DFT results

r2SCAN predicts that Ca<sub>2</sub>Cu<sub>2</sub>ThS<sub>5</sub> in #12 has an energy separation between the two highest valence bands of 0.00 eV.
r2SCAN predicts that PmSmO2Cl2 in P4mm has an energy separation between the two highest valence bands of 0.00 eV.
r2SCAN+rVV10 predicts that Na3Y2ScSe6 in C2/m has an energy separation between the two highest valence bands of 0.00 eV.
r2SCAN+rVV10 predicts that BaSr<sub>2</sub>CaTe<sub>4</sub> in #10 has an energy separation between the two highest valence bands of 0.00 eV.
r2SCAN predicts that Cs<sub>3</sub>P<sub>6</sub>N<sub>11</sub> in #213 has an energy separation between the two highest valence bands of 0.17 eV.
r2SCAN+rVV10 predicts that LiAgH<sub>2</sub>F<sub>8</sub> in #2 has an energy separation between the two highest valence bands of 0.14 eV.
r2SCAN+rVV10 gives Ba<sub>4</sub>ZrAs<sub>4</sub> in #137 an energy separation between the two highest valence bands of 0.00 eV.
r2SCAN gives NaLi5Cl6 in C2/m an energy separation between the two highest valence bands of 0.00 eV.
r2SCAN gives Na<sub>2</sub>ZnS<sub>2</sub> in #14 an energy separation between the two highest valence bands of 0.00 eV.
r2SCAN+rVV10 predicts that Cs<sub>2</sub>RbI<sub>3</sub> in #164 has an energy separation between the two highest valence bands of 0.00 eV.
r2SCAN+rVV10 predicts that C<sub>18</sub>H<sub>14</sub>OS<sub>2</sub> in #2 has an energy separation between the two highest valence bands of 0.02 eV.
r2SCAN gives NaGaH<sub>3</sub> in #14 an energy separation between the two highest valence bands of 0.27 eV.
r2SCAN+rVV10 gives PbBi<sub>2</sub>Po<sub>2</sub>S<sub>2</sub> in #166 an energy separation between the two highest valence bands of 0.42 eV.
r2SCAN+rVV10 gives Cs<sub>2</sub>LiNbSe<sub>4</sub> in #70 an energy separation between the two highest valence bands of 0.00 eV.
r2SCAN+rVV10 predicts that KAuS<sub>2</sub> in #127 has an energy separation between the two highest valence bands of 0.59 eV.
r2SCAN gives LaGaF in #166 an energy separation between the two highest valence bands of 0.00 eV.
r2SCAN gives CdPt(PO<sub>4</sub>)<sub>2</sub> in #12 an energy separation between the two highest valence bands of 0.62 eV.
r2SCAN gives RbInZrF6 in P-31c an energy separation between the two highest valence bands of 0.89 eV.
r2SCAN+rVV10 gives Sn3O2F2 in Pnma an energy separation between the two highest valence bands of 0.00 eV.
r2SCAN gives La11Mn3C18 in R-3 an energy separation between the two highest valence bands of 0.00 eV.
r2SCAN+rVV10 predicts that KAs<sub>4</sub>O<sub>6</sub>At in #191 has an energy separation between the two highest valence bands of 1.38 eV.
r2SCAN+rVV10 predicts that Pb5SeS4 in I4/mmm has an energy separation between the two highest valence bands of 0.20 eV.
r2SCAN gives SrAg<sub>2</sub>SnS<sub>4</sub> in #23 an energy separation between the two highest valence bands of 1.91 eV.
r2SCAN+U+rVV10 predicts that CsW3Br3Cl4 in P-31c has an energy separation between the two highest valence bands of 0.00 eV.
r2SCAN+rVV10 gives Cs2Li2ZrTe4 in C222 an energy separation between the two highest valence bands of 0.68 eV.
r2SCAN+rVV10 gives C<sub>13</sub>H<sub>9</sub>BrF<sub>3</sub>N in #11 an energy separation between the two highest valence bands of 0.17 eV.
r2SCAN gives Bi<sub>2</sub>Si<sub>3</sub>O<sub>9</sub> in #176 an energy separation between the two highest valence bands of 0.27 eV.
r2SCAN gives AcCdPO in #129 an energy separation between the two highest valence bands of 0.00 eV.
r2SCAN predicts that Ba<sub>3</sub>GeO<sub>5</sub> in #140 has an energy separation between the two highest valence bands of 0.00 eV.
r2SCAN+rVV10 gives C<sub>6</sub>H<sub>14</sub>N<sub>8</sub>O<sub>4</sub>S<sub>2</sub> in #15 an energy separation between the two highest valence bands of 0.00 eV.
r2SCAN+rVV10 gives CsLiAs in #12 an energy separation between the two highest valence bands of 0.37 eV.
r2SCAN+rVV10 predicts that Rb10Se4S in I4/m has an energy separation between the two highest valence bands of 0.00 eV.